Simulation summary

a free-standing (100) film of 6 cation layers cut from polar orthorhombic (Pca21) Hf0.5Zr0.5O2, polar axis c, Hf and Zr in alternate planes, 1×2 cell, bare, doped with 1 Ba for Hf and 1 O vacancy per 51 Å² cell, dopants in the outermost cation layer at the face with the lower vacuum level before doping by r²SCAN+rVV10 (remark: not checked against measurements) -> average effective coordination number (ECN) of barium atoms 4.3, average length of the bonds formed by barium 2.622 angstrom, average net Bader charge per Ba atom 1.61 e, shortest Ba–V_O distance 1.96 angstrom, average bond vector change in regions remote from the dopants 0.02 angstrom